ordered Sn$_{0.5}$Ge$_{1.5}$SiN$_4$ (No. 6), under biaxial strain of +1% in the (001) plane | HSE | calculated electronic band gap 3.38 eV